Computed values

With TASK, we obtain for an O vacancy with extra H and F, near the a-HfO2/a-InGa3Zn2O8 interface (0.7 Å deep in a-InGa3Zn2O8, measured from interface 1) (remark: one site in one model; one charge is only metastable; the glass itself may hold the carrier; the passivant doesn't stay bonded at the defect; the same calculation in HSE06 missed its lab check) a transition level above valence band of amorphous InGa3Zn2O8 (+2/+1) of 3.52 eV.
Calculations on near-interfacial V_O in an amorphous Al2O3/InGa3Zn2O8 bilayer, both layers amorphous (d = 3.1 Å from interface 2 into a-Al2O3, local coordination 3 × Al) with HSE06 hybrid DFT (remark: one site in one model; one charge is only metastable; a lower structure may be missing; this method missed its lab check) yield a transition level above valence band of amorphous InGa3Zn2O8 (+2/+1) of 4.48 eV, a transition level below conduction band of amorphous InGa3Zn2O8 (+2/+1) of -1.62 eV, a transition level above valence band of amorphous Al2O3 (+2/+1) of 4.16 eV, a transition level below conduction band of amorphous Al2O3 (+2/+1) of 1.28 eV, a transition level above valence band of amorphous InGa3Zn2O8 (+2/0) of 4.00 eV and a transition level below conduction band of amorphous InGa3Zn2O8 (+2/0) of -1.14 eV.